{"compound": "interstitial H in the SiO2/Si(111) interface region", "system": "3.4 Å into the amorphous SiO2 from interface 1, bonded to 1 O at charge +1, bonded to 1 Si at charge -1", "method": "TASK", "remark": "one site in one model; one charge is only metastable; its rebonding leaves an atom further out short of a bond; the H stays a proton, with its electrons on the stack's own atoms; the same calculation in HSE06 missed its lab check", "+1/0 CTL with respect to the VBM of Si [eV]": 1.51}
{"compound": "an N vacancy with added 2 H near the interface of Si2N2O on Si(001)", "system": "0.2 Å into the Si from interface 1", "method": "DFT-r2SCAN", "remark": "one site in one model; one charge is only metastable; the passivant doesn't stay bonded at the defect; the defect moves or rebonds away from this site; the same calculation in HSE06 missed its lab check", "+3/+2 CTL with respect to the VBM of Si [eV]": -0.18, "+3/+1 CTL with respect to the VBM of Si [eV]": -0.68, "+2/+1 CTL with respect to the VBM of Si [eV]": -1.17}
{"compound": "interstitial H in the HfSiO4/Si(001) interface region", "system": "0.1 Å into the Si from interface 1, the upper (001) face of Si against HfSiO4, bonded to 1 O at charge +1, bonded to 1 Si at charge -1", "method": "HISS", "remark": "one site in one model; one charge is only metastable; includes a wider rearrangement of the stack; its rebonding leaves an atom further out short of a bond; not converged with the cell's size; the same calculation in HSE06 missed its lab check", "+1/0 CTL with respect to the VBM of Si [eV]": 2.24}
{"compound": "O interstitial near the interfaces of a ZrO2/SiO2/Si(001) gate stack", "system": "0.9 Å into the amorphous SiO2 from interface 1, the upper (001) face of Si against SiO2, bonded to 2 Si at charge +1, bonded to 2 Si at charge -2", "method": "DFT-HSE06", "remark": "one site in one model; one charge is only metastable; its rebonding leaves an atom further out short of a bond; the defect moves or rebonds away from this site; not converged with the cell's size; its depth differs with its charge; this method missed its lab check", "+1/-2 CTL with respect to the VBM of Si [eV]": -0.16, "distance of the (+1/-2) trap level below E_C of Si [eV]": 1.28, "defect level (+1/-2) above E_V of a-SiO2 [eV]": 3.74, "E_c − E(+1/-2), amorphous SiO2 [eV]": 3.73, "defect level (+1/-2) above E_V of a-ZrO2 [eV]": 2.93, "E_c − E(+1/-2), amorphous ZrO2 [eV]": 2.13}
{"compound": "interstitial H near the interface of Hf0.5Zr0.5O2/SiO2 on Si(001)", "system": "0.6 Å into the amorphous SiO2 from interface 2, the first interface of SiO2 with Hf0.5Zr0.5O2, bonded to 1 O at charge +1, bonded to 1 Hf at charge -1", "method": "DFT-r2SCAN", "remark": "one site in one model; its depth differs with its charge; the same calculation in HSE06 missed its lab check", "+1/-1 CTL with respect to the VBM of Si [eV]": 0.15}
{"compound": "interstitial Si near the interface of Si4O5N2 on Si(001)", "system": "1.6 Å into the Si from interface 1, bonded to 5 Si at charge +2, bonded to 4 Si at charge -1", "method": "TASK", "remark": "one site in one model; the defect moves or rebonds away from this site; the same calculation in HSE06 missed its lab check", "+1/0 CTL with respect to the VBM of Si [eV]": 0.04}
{"compound": "a Si vacancy near the interface of Si3N4 on Si(111)", "system": "1.7 Å into the Si from interface 1, at a site bonded to 4 Si", "method": "DFT-HSE06", "remark": "one site in one model; one charge is only metastable; the defect moves or rebonds away from this site; this method missed its lab check", "+2/0 CTL with respect to the VBM of Si [eV]": -0.24, "distance of the (+2/0) trap level below E_C of Si [eV]": 1.37, "defect level (+2/0) above E_V of a-Si3N4 [eV]": 1.24, "E_c − E(+2/0), amorphous Si3N4 [eV]": 3.20, "+1/0 CTL with respect to the VBM of Si [eV]": -0.61, "distance of the (+1/0) trap level below E_C of Si [eV]": 1.73}
{"compound": "B_Si + H near the HfO2/Si(001) interface", "system": "8.6 Å into the Si from interface 1, the upper (001) face of Si against HfO2", "method": "DFT-r2SCAN", "remark": "one site in one model; one charge is only metastable; the same calculation in HSE06 missed its lab check", "0/-1 CTL with respect to the VBM of Si [eV]": 0.99}